DFT results

(Ca, Ta):HfO₂, antipolar orthorhombic Pbca, Ca/(all cations) = 6.25%, Ta/(all cations) = 12.5%, stress-free, one quasi-random Hf26Ta4Ca2O64 cell / r2SCAN+rVV10 / mean Bader charge of Ta 3.03 e / mean Bader charge of Hf 2.73 e / mean Bader charge of Ca 1.58 e / mean Bader charge of O -1.35 e